Crystal, Symmetry, System, Method, Result
ZrCaP (100), P4/nmm, 14.4 Å film, r2SCAN, γ_surf 1.27 J m-2
V₆Ge₂P, P31m, "point defect v(Ge)×, 27-atom cell, from the pure elements", r2SCAN, energy of formation 2.41 eV
MgCaN₁₂, F222, -, PBEsol, conduction-band effective mass 0.77 m_e
InCdLiSe₃, P1, -, PBEsol, bulk elastic modulus 37 GPa
SiC₂N₄, Pn3̄m, "point defect W(Si), 1 in 8", PBEsol, net spin magnetisation per cell 2 μB
TaZrTiSe₆, R3, -, r2SCAN+D3(BJ), lattice parameter a 6.240 Å; lattice constant c 18.46 Å; calculated density 6.353 g/cm³; mean nearest-neighbour (NN) spacing 2.587 Å; average spacing between neighboring layers 6.154 Å
wurtzite-derived BeSiN₂ (010), -, 8.6 Å film, HSE12s, ionization potential 7.28 eV
HgScRbBr₆ (112̄0), P312, 7.1 Å film, HSE06, mean nearest-neighbour (NN) spacing 2.652 Å; slab thickness d between the centres of the outermost atoms 6.643 Å; shortest interatomic distance 2.471 Å